GdSiBO5 (P21/c) (ion: Cu, by: interstitial, directions: 1) was studied in a search for hops corrected in HSE06 (with a learned potential, which alone relaxed some or all structures), where its copper interstitial migration energy along the most favorable pathway (HSE06) equals 3.57 eV.
cubic LaAlO3 (Pm-3m) was studied in HSE06 (on a learned potential's structures, which DFT didn't relax again where its forces were small, with any size correction from that potential's own relaxations, and in HSE06's lattice) (remark: here with no correction for the supercell's size), where its copper interstitial migration energy along the most favorable pathway (HSE06) equals 1.04 eV.
Within a search for hops corrected in HSE06 (with a learned potential, which alone relaxed some or all structures), N11 Nd3 Si6 (P4̄2₁m) (remark: here with no correction for the supercell's size) is found to have a copper interstitial migration energy along the most favorable pathway (HSE06) of 3.26 eV.
Within a search for hops corrected in HSE06 (with a learned potential, which alone relaxed some or all structures), La4 O12 Ti3 (P1̄) (ion: Cu, by: interstitial, directions: 1) is found to have a copper interstitial migration energy along the most favorable pathway (HSE06) of 2.59 eV.
scandium chromite (ScCrO₃) (R3̄) (ion: Cu, by: interstitial, directions: 1) was studied in HSE06 (on a learned potential's structures, which DFT didn't relax again where its forces were small, with any size correction from that potential's own relaxations, and in HSE06's lattice), where its copper interstitial migration energy along the most favorable pathway (HSE06) equals 1.58 eV.
bixbyite alumina (ion: Cu, by: interstitial, directions: 1) was studied in HSE06 (on a learned potential's structures, which DFT didn't relax again where its forces were small, with any size correction from that potential's own relaxations, and in HSE06's lattice), where its copper interstitial migration energy along the most favorable pathway (HSE06) equals 1.86 eV.
Hf3 N5 Y1 (Cmcm) (ion: Cu, by: interstitial, directions: 1) was studied in HSE06 (on a learned potential's structures, which DFT didn't relax again where its forces were small, with any size correction from that potential's own relaxations, and in HSE06's lattice), where its copper interstitial migration energy along the most favorable pathway (HSE06) equals 3.98 eV.
Within a search for hops corrected in HSE06 (with a learned potential, which alone relaxed some or all structures), germanium nitride (Ge₃N₄) (P31c) (ion: Cu, by: interstitial, directions: 1) (remark: here with no correction for the supercell's size) is found to have a copper interstitial migration energy along the most favorable pathway (HSE06) of 3.68 eV.
Ca2RuO4 (Pbca) was studied in a search for hops corrected in HSE06 (with a learned potential, which alone relaxed some or all structures), where its copper interstitial migration energy along the most favorable pathway (HSE06) equals 0.3 eV.
Mg6 O8 Ti1 (C2) was studied in HSE06 (on a learned potential's structures, which DFT didn't relax again where its forces were small, with any size correction from that potential's own relaxations, and in HSE06's lattice), where its copper interstitial migration energy along the most favorable pathway (HSE06) equals 0.47 eV.
MgCoMnGeO6 (R3) (ion: Cu, by: interstitial, directions: 1) was studied in HSE06 (on a learned potential's structures, which DFT didn't relax again where its forces were small, with any size correction from that potential's own relaxations, and in HSE06's lattice), where its copper interstitial migration energy along the most favorable pathway (HSE06) equals 1.97 eV.
O6 Sn2 Ti1 (P4₂/mnm) was studied in HSE06 (on a learned potential's structures, which DFT didn't relax again where its forces were small, with any size correction from that potential's own relaxations, and in HSE06's lattice) (remark: here with no correction for the supercell's size), where its copper interstitial migration energy along the most favorable pathway (HSE06) equals 0.53 eV.